Calculated properties

Crystal  System  Method  Remark  Result
2H-phase WS₂ (P63/mmc) with 3.12% V-for-W substitution (dopant concentration 5.7×10²⁰ cm⁻³)  bulk layered structure, periodically repeated neutral impurities, r2SCAN+rVV10 lattice of the pure host, spin-orbit coupling not included  TASK on r2SCAN+rVV10 geometries  not checked against measurements  band velocity at the Fermi surface normalized to the undoped band's (corrected for the dopant array's band folding) 0.98; retained spectral weight (unfolded band, Fermi surface) 82 %; V character of the band at the Fermi surface 12 %; replaced-atom character of the undoped band at the Fermi surface 2.1 %
wurtzite CdSe (P63mc) with Al on 1.39% of the Cd sites (2.4×10²⁰ cm⁻³)  periodic array of neutral dopants, at the undoped r2SCAN+rVV10 lattice, no spin-orbit coupling  LAK on r2SCAN geometries  not checked against measurements  band velocity at the Fermi surface normalized to the undoped band's (corrected for the dopant array's band folding) 1; retained spectral weight (unfolded band, Fermi surface) 98 %; Al character of the band at the Fermi surface 0.7 %; replaced-atom character of the undoped band at the Fermi surface 0.7 %
α-Ga2O3 (R-3c) with Al on 3.12% of the Ga sites (1.3×10²¹ cm⁻³)  periodic array of neutral dopants, at the undoped r2SCAN lattice, no spin-orbit coupling  r2SCAN meta-GGA  not checked against measurements  conduction band velocity normalized to the undoped band's at the level one electron per dopant would reach (corrected for the dopant array's band folding) 0.99; Bloch character of the unfolded conduction band at the filling level for one electron per dopant atom 99 %; Al-projected weight of the conduction band at the EF expected for one electron per dopant 0.4 %; wavefunction weight of the undoped conduction band on the replaced atom, at the nominal Fermi level for one electron per impurity atom 1.6 %
InSb (F-43m) with Cd on 1.56% of the In sites (2.3×10²⁰ cm⁻³)  periodic array of neutral dopants, at the undoped r2SCAN+rVV10 lattice, no spin-orbit coupling  r2SCAN meta-GGA  not checked against measurements  band velocity at the Fermi surface normalized to the undoped band's (corrected for the dopant array's band folding) 0.99; retained spectral weight (unfolded band, Fermi surface) 97 %; Cd character of the band at the Fermi surface 0.9 %; replaced-atom character of the undoped band at the Fermi surface 0.3 %
InGaZnO4 (R3m) with S on 2.78% of the O sites (1.4×10²¹ cm⁻³)  crystal with Ga and Zn in separate layers, periodic array of neutral dopants, site beside 1 Ga and 3 Zn, at the undoped r2SCAN lattice, site symmetry m, no spin-orbit coupling  LAK on r2SCAN geometries  not checked against measurements; another form is close in energy, and other methods may prefer it  conduction band velocity normalized to the undoped band's at the level one electron per dopant would reach (corrected for the dopant array's band folding) 1; Bloch character of the unfolded conduction band at the filling level for one electron per dopant atom 97 %; S-projected weight of the conduction band at the EF expected for one electron per dopant 1.4 %; wavefunction weight of the undoped conduction band on the replaced atom, at the nominal Fermi level for one electron per impurity atom 1.2 %
Mn-doped InP (F-43m, 6.1×10²⁰ cm⁻³, 3.12% of In sites substituted)  neutral-dopant supercell, cell held at the pristine r2SCAN+rVV10 lattice, point symmetry -43m at the site, spin-orbit coupling omitted  r2SCAN meta-GGA  not checked against measurements; the mass is rough, as the band is strongly mixed  band velocity at the Fermi surface normalized to the undoped band's (corrected for the dopant array's band folding) 0.93
BP (F-43m) with Ge on 3.12% of the P sites (1.3×10²¹ cm⁻³)  periodic array of neutral dopants, at the undoped r2SCAN lattice, no spin-orbit coupling  TASK on r2SCAN geometries  not checked against measurements  band velocity at the Fermi surface normalized to the undoped band's (corrected for the dopant array's band folding) 0.97; retained spectral weight (unfolded band, Fermi surface) 87 %; Ge character of the band at the Fermi surface 6.8 %; replaced-atom character of the undoped band at the Fermi surface 1.8 %
GaAlAs2 (P-4m2) with Si on 6.25% of the Al sites (6.8×10²⁰ cm⁻³)  ordered alloy, periodic array of neutral dopants, at the undoped r2SCAN lattice, no spin-orbit coupling  HSE06 on r2SCAN geometries  not checked against measurements  band velocity at the Fermi surface normalized to the undoped band's (corrected for the dopant array's band folding) 0.99; retained spectral weight (unfolded band, Fermi surface) 95 %; Si character of the band at the Fermi surface 3.8 %; replaced-atom character of the undoped band at the Fermi surface 1.0 %
β-phase Ga₂O₃ (C2/m) at a doping level of 3.2×10²¹ cm⁻³ (P substituting for 8.33% of the Ga atoms)  neutral dopant in a periodic supercell, site coordinated by 4 O, undoped r2SCAN lattice parameters, Cs site symmetry, without SOC  HSE06 on r2SCAN geometries  not checked against measurements; another form is close in energy, and other methods may prefer it  conduction band velocity normalized to the undoped band's at the level one electron per dopant would reach (corrected for the dopant array's band folding) 0.92; Bloch character of the unfolded conduction band at the filling level for one electron per dopant atom 82 %; P-projected weight of the conduction band at the EF expected for one electron per dopant 2.9 %; wavefunction weight of the undoped conduction band on the replaced atom, at the nominal Fermi level for one electron per impurity atom 3.6 %
Li-doped CdTe (F-43m, 4.5×10²⁰ cm⁻³, 3.12% of Cd sites substituted)  periodically repeated neutral impurity, at the pure host's r2SCAN+rVV10 lattice constants, SOC not included  TASK on r2SCAN geometries  not checked against measurements  band velocity at the Fermi surface normalized to the undoped band's (corrected for the dopant array's band folding) 0.97; retained spectral weight (unfolded band, Fermi surface) 98 %; Li character of the band at the Fermi surface 0.2 %; replaced-atom character of the undoped band at the Fermi surface 0.5 %
4H-SiC:Pb (P63mc, [Pb] = 3.0×10²¹ cm⁻³, 6.25% of C sites)  periodic supercell, dopant charge state q = 0, h site next to 4 Si, undoped r2SCAN cell parameters, site point group 3m, SOC not included  HSE06 on r2SCAN geometries  not checked against measurements; the structure may be peculiar to so small a cell; another form is close in energy, and other methods may prefer it; the doped cell is a semimetal  conduction band velocity normalized to the undoped band's at the level one electron per dopant would reach (corrected for the dopant array's band folding) 0.93; Bloch character of the unfolded conduction band at the filling level for one electron per dopant atom 73 %; Pb-projected weight of the conduction band at the EF expected for one electron per dopant 5.4 %; wavefunction weight of the undoped conduction band on the replaced atom, at the nominal Fermi level for one electron per impurity atom 1.5 %
Ge_Mg-doped MgZnO₂ (Pmc2_1, 3.12% of Mg sites, 6.6×10^20 cm^-3)  non-SOC calculation, ordered alloy host at its undoped r2SCAN lattice constants, periodic neutral impurity array  LAK on r2SCAN geometries  not checked against measurements  conduction band velocity normalized to the undoped band's at the level one electron per dopant would reach (corrected for the dopant array's band folding) 0.93; Bloch character of the unfolded conduction band at the filling level for one electron per dopant atom 88 %; Ge-projected weight of the conduction band at the EF expected for one electron per dopant 2.4 %; wavefunction weight of the undoped conduction band on the replaced atom, at the nominal Fermi level for one electron per impurity atom 0.3 %
GaAs (F-43m) with Hf on 1.56% of the Ga sites (3.4×10²⁰ cm⁻³)  periodic array of neutral dopants, at the undoped r2SCAN lattice, no spin-orbit coupling  LAK on r2SCAN geometries  not checked against measurements  conduction band velocity normalized to the undoped band's at the level one electron per dopant would reach (corrected for the dopant array's band folding) 0.89; Bloch character of the unfolded conduction band at the filling level for one electron per dopant atom 88 %; Hf-projected weight of the conduction band at the EF expected for one electron per dopant 6.6 %; wavefunction weight of the undoped conduction band on the replaced atom, at the nominal Fermi level for one electron per impurity atom 0.9 %
orthorhombic Pmc2₁ MgZnO₂ with Sb at 1.3×10²¹ cm⁻³ on 6.25% of Mg sites  ordered-alloy crystal, periodically repeated neutral dopant, fixed undoped r2SCAN cell, mirror-only (m) site, no spin–orbit coupling  HSE06 on r2SCAN geometries  not checked against measurements; another form is close in energy, and other methods may prefer it; the mass is rough, as the band is strongly mixed  band velocity at the Fermi surface normalized to the undoped band's (corrected for the dopant array's band folding) 0.75
heavily silicon-doped BAs (F-43m, 2.3×10²¹ dopant atoms/cm³ on 6.25% of the boron sites)  neutral dopants in a periodic supercell, undoped r2SCAN lattice parameters, without SOC  HSE06 on r2SCAN geometries  not checked against measurements  band velocity at the Fermi surface normalized to the undoped band's (corrected for the dopant array's band folding) 1.01; retained spectral weight (unfolded band, Fermi surface) 97 %; Si character of the band at the Fermi surface 6.8 %; replaced-atom character of the undoped band at the Fermi surface 2.8 %
P-doped InAs (F-43m, 5.6×10²⁰ cm⁻³, 3.12% of As sites substituted)  periodically repeated neutral impurity, at the pure host's r2SCAN+rVV10 lattice constants, SOC not included  TASK on r2SCAN geometries  not checked against measurements  conduction band velocity normalized to the undoped band's at the level one electron per dopant would reach (corrected for the dopant array's band folding) 0.99; Bloch character of the unfolded conduction band at the filling level for one electron per dopant atom 100 %; P-projected weight of the conduction band at the EF expected for one electron per dopant 1.5 %; wavefunction weight of the undoped conduction band on the replaced atom, at the nominal Fermi level for one electron per impurity atom 1.3 %
InGaZnO4 (R3m) with Pb on 11.1% of the Zn sites (1.4×10²¹ cm⁻³)  crystal with Ga and Zn in separate layers, periodic array of neutral dopants, at the undoped r2SCAN lattice, no spin-orbit coupling  r2SCAN meta-GGA  not checked against measurements  conduction band velocity normalized to the undoped band's at the level one electron per dopant would reach (corrected for the dopant array's band folding) 0.91; Bloch character of the unfolded conduction band at the filling level for one electron per dopant atom 82 %; Pb-projected weight of the conduction band at the EF expected for one electron per dopant 3.0 %; wavefunction weight of the undoped conduction band on the replaced atom, at the nominal Fermi level for one electron per impurity atom 0.8 %
GaP (F-43m) with Be on 1.56% of the Ga sites (3.9×10²⁰ cm⁻³)  periodic array of neutral dopants, at the undoped r2SCAN lattice, no spin-orbit coupling  LAK on r2SCAN geometries  not checked against measurements  band velocity at the Fermi surface normalized to the undoped band's (corrected for the dopant array's band folding) 0.99; retained spectral weight (unfolded band, Fermi surface) 98 %; Be character of the band at the Fermi surface 0.5 %; replaced-atom character of the undoped band at the Fermi surface 0.4 %
hexagonal GaN (P63mc) in which Bi substitutes for 1.39% of the N (dopant concentration 6.1×10²⁰ cm⁻³)  neutral dopants in a periodic supercell, undoped r2SCAN lattice parameters, without SOC  LAK on r2SCAN geometries  not checked against measurements  conduction band velocity normalized to the undoped band's at the level one electron per dopant would reach (corrected for the dopant array's band folding) 1; Bloch character of the unfolded conduction band at the filling level for one electron per dopant atom 94 %; Bi-projected weight of the conduction band at the EF expected for one electron per dopant 0.7 %; wavefunction weight of the undoped conduction band on the replaced atom, at the nominal Fermi level for one electron per impurity atom 0.9 %
Ge (Fd-3m) with Be on 1.56% of the Ge sites (6.8×10²⁰ cm⁻³)  periodic array of neutral dopants, at the undoped r2SCAN lattice, no spin-orbit coupling, conduction band edge taken at L  r2SCAN meta-GGA  not checked against measurements  band velocity at the Fermi surface normalized to the undoped band's (corrected for the dopant array's band folding) 0.99; retained spectral weight (unfolded band, Fermi surface) 93 %; Be character of the band at the Fermi surface 2.4 %; replaced-atom character of the undoped band at the Fermi surface 1.6 %
Sn_B-doped cubic BN (F-43m) at 1.56% B-site occupancy (1.3×10^21 cm^-3)  neutral dopants in a periodic supercell, undoped r2SCAN lattice parameters, without SOC  TASK on r2SCAN geometries  not checked against measurements  band velocity at the Fermi surface normalized to the undoped band's (corrected for the dopant array's band folding) 0.95; retained spectral weight (unfolded band, Fermi surface) 95 %; Sn character of the band at the Fermi surface 7.7 %; replaced-atom character of the undoped band at the Fermi surface 0.9 %
cubic SrTiO3 (Pm-3m) with Hf on 3.7% of the Ti sites (6.2×10²⁰ cm⁻³)  periodic array of neutral dopants, at the undoped r2SCAN lattice, no spin-orbit coupling  TASK on r2SCAN geometries  not checked against measurements; forms that distort the whole host were lower  conduction band velocity normalized to the undoped band's at the level one electron per dopant would reach (corrected for the dopant array's band folding) 1.02; Bloch character of the unfolded conduction band at the filling level for one electron per dopant atom 80 %; Hf-projected weight of the conduction band at the EF expected for one electron per dopant 0.1 %; wavefunction weight of the undoped conduction band on the replaced atom, at the nominal Fermi level for one electron per impurity atom 3.6 %
Ia-3 In₂O₃ with 9.5×10²⁰ I atoms/cm³ occupying 2.08% of the O positions  neutral dopants in a periodic supercell, undoped r2SCAN lattice parameters, without SOC  TASK on r2SCAN geometries  not checked against measurements  band velocity at the Fermi surface normalized to the undoped band's (corrected for the dopant array's band folding) 0.99; retained spectral weight (unfolded band, Fermi surface) 94 %; I character of the band at the Fermi surface 1.5 %; replaced-atom character of the undoped band at the Fermi surface 0.9 %
4H-SiC:Pb (P63mc, [Pb] = 1.3×10²¹ cm⁻³, 2.78% of Si sites)  periodic supercell, dopant charge state q = 0, h site next to 4 C, undoped r2SCAN cell parameters, site point group 3m, SOC not included  LAK on r2SCAN geometries  not checked against measurements; another form is close in energy, and other methods may prefer it  conduction band velocity normalized to the undoped band's at the level one electron per dopant would reach (corrected for the dopant array's band folding) 0.99; Bloch character of the unfolded conduction band at the filling level for one electron per dopant atom 92 %; Pb-projected weight of the conduction band at the EF expected for one electron per dopant 1.9 %; wavefunction weight of the undoped conduction band on the replaced atom, at the nominal Fermi level for one electron per impurity atom 1.9 %
In₂O₃ (Ia-3) at a substitutional Se doping level of 1.9×10²¹/cm³ (6.25% of In positions)  neutral dopant in a periodic supercell, site coordinated by 6 O, undoped r2SCAN lattice parameters, site symmetry 1, without SOC  HSE06 on r2SCAN geometries  not checked against measurements; another form is close in energy, and other methods may prefer it  band velocity at the Fermi surface normalized to the undoped band's (corrected for the dopant array's band folding) 0.92; retained spectral weight (unfolded band, Fermi surface) 85 %; Se character of the band at the Fermi surface 3.2 %; replaced-atom character of the undoped band at the Fermi surface 3.2 %
Ge-substituted α-Ga₂O₃ (R-3c) ([Ge] = 1.3×10²¹ cm⁻³, 3.12% of Ga sites)  neutral dopants in a periodic supercell, undoped r2SCAN lattice parameters, without SOC  HSE06 on r2SCAN geometries  not checked against measurements  band velocity at the Fermi surface normalized to the undoped band's (corrected for the dopant array's band folding) 1.02; retained spectral weight (unfolded band, Fermi surface) 95 %; Ge character of the band at the Fermi surface 5.4 %; replaced-atom character of the undoped band at the Fermi surface 1.6 %
GaSb (F-43m) with C on 3.12% of the Sb sites (5.5×10²⁰ cm⁻³)  periodic array of neutral dopants, at the undoped r2SCAN+rVV10 lattice, no spin-orbit coupling  LAK on r2SCAN geometries  not checked against measurements  band velocity at the Fermi surface normalized to the undoped band's (corrected for the dopant array's band folding) 0.97; retained spectral weight (unfolded band, Fermi surface) 91 %; C character of the band at the Fermi surface 0.7 %; replaced-atom character of the undoped band at the Fermi surface 2.4 %
P-doped GaAs (F-43m, 3.4×10²⁰ cm⁻³, 1.56% of As sites substituted)  neutral dopants in a periodic supercell, undoped r2SCAN lattice parameters, without SOC  r2SCAN meta-GGA  not checked against measurements  conduction band velocity normalized to the undoped band's at the level one electron per dopant would reach (corrected for the dopant array's band folding) 1; Bloch character of the unfolded conduction band at the filling level for one electron per dopant atom 100 %; P-projected weight of the conduction band at the EF expected for one electron per dopant 0.9 %; wavefunction weight of the undoped conduction band on the replaced atom, at the nominal Fermi level for one electron per impurity atom 0.6 %
hexagonal GaN (P63mc) in which Sb substitutes for 1.39% of the N (dopant concentration 6.1×10²⁰ cm⁻³)  neutral dopants in a periodic supercell, undoped r2SCAN lattice parameters, without SOC  TASK on r2SCAN geometries  not checked against measurements  conduction band velocity normalized to the undoped band's at the level one electron per dopant would reach (corrected for the dopant array's band folding) 0.99; Bloch character of the unfolded conduction band at the filling level for one electron per dopant atom 95 %; Sb-projected weight of the conduction band at the EF expected for one electron per dopant 0.6 %; wavefunction weight of the undoped conduction band on the replaced atom, at the nominal Fermi level for one electron per impurity atom 0.9 %
C-substituted GaAlAs₂ (P-4m2, 6.25% of the As sublattice, dopant concentration 1.4×10²¹ cm⁻³)  non-SOC calculation, ordered alloy host at its undoped r2SCAN lattice constants, periodic neutral impurity array  HSE06 on r2SCAN geometries  not checked against measurements  band velocity at the Fermi surface normalized to the undoped band's (corrected for the dopant array's band folding) 0.98; retained spectral weight (unfolded band, Fermi surface) 90 %; C character of the band at the Fermi surface 1.8 %; replaced-atom character of the undoped band at the Fermi surface 4.8 %
Pb-doped InP (F-43m, 6.1×10²⁰ cm⁻³, 3.12% of In sites substituted)  periodically repeated neutral impurity, at the pure host's r2SCAN+rVV10 lattice constants, SOC not included  LAK on r2SCAN geometries  not checked against measurements; its carriers are neither clearly free nor bound  conduction band velocity normalized to the undoped band's at the level one electron per dopant would reach (corrected for the dopant array's band folding) 0.97; Bloch character of the unfolded conduction band at the filling level for one electron per dopant atom 87 %; Pb-projected weight of the conduction band at the EF expected for one electron per dopant 0.8 %; wavefunction weight of the undoped conduction band on the replaced atom, at the nominal Fermi level for one electron per impurity atom 1.9 %
anatase TiO₂ (I41/amd) doped with W on 3.12% of the Ti sites (9.1×10²⁰ cm⁻³)  neutral dopants in a periodic supercell, undoped r2SCAN lattice parameters, without SOC  LAK on r2SCAN geometries  not checked against measurements; the band is ill-defined at some k-points  band velocity at the Fermi surface normalized to the undoped band's (corrected for the dopant array's band folding) 1; retained spectral weight (unfolded band, Fermi surface) 96 %; W character of the band at the Fermi surface 5.8 %; replaced-atom character of the undoped band at the Fermi surface 3.0 %